First-principles data

Crystal; Space group; Theory; Result; experimental value
BaZnAl3; I4mm; r²SCAN; "density 4.15 g/cm³; energy above competing phases -11 meV/atom; cohesive energy 3.15 eV/atom; states at Fermi level 0.34 per eV per atom"; -
LiNiH3; Pm-3m; r²SCAN; "density 3.41 g/cm³; energy above competing phases -21 meV/atom; cohesive energy 2.93 eV/atom; states at Fermi level 0.14 per eV per atom"; -
Ba2BiCl; R-3m; r2SCAN+rVV10; "density 5.45 g/cm³; energy above competing phases 96 meV/atom; cohesive energy 3.91 eV/atom"; -
NaZnP; P4/nmm; r²SCAN; "density 3.56 g/cm³; energy above competing phases 21 meV/atom; cohesive energy 2.51 eV/atom"; -
CaPtSi; P2_13; r²SCAN; "density 6.85 g/cm³; energy above competing phases -34 meV/atom; cohesive energy 5.22 eV/atom; states at Fermi level 0.18 per eV per atom"; -
Tl2CdGeSe4; I-42m; r2SCAN+rVV10; "density 7.01 g/cm³; cohesive energy 3.14 eV/atom"; density 6.995 g/cm³ (tetragonal, calculated from X-ray lattice parameters)
K3BiF6; Fm-3m; r²SCAN; "density 3.47 g/cm³; energy above competing phases 113 meV/atom; cohesive energy 3.76 eV/atom"; -
cubic RbPbI3; Pm-3m; r2SCAN+rVV10; "density 4.56 g/cm³; energy above competing phases 99 meV/atom; cohesive energy 2.71 eV/atom"; -
LuInSe2; R-3m; r2SCAN+rVV10; "density 6.87 g/cm³; energy above competing phases 36 meV/atom; cohesive energy 4.58 eV/atom"; -
Hf2InC MAX phase; -; r²SCAN; "density 11.42 g/cm³; energy above competing phases -36 meV/atom; cohesive energy 6.50 eV/atom; states at Fermi level 0.23 per eV per atom"; density 11.57 g/cm³ (theoretical density from lattice parameters)
ordered CsIn0.5Al0.5F3; Fm-3m; r²SCAN; "density 4.74 g/cm³; energy above competing phases 35 meV/atom; cohesive energy 4.42 eV/atom"; -
MgSnF6; Fm-3m; r²SCAN; "density 3.49 g/cm³; energy above competing phases 12 meV/atom; cohesive energy 4.44 eV/atom"; -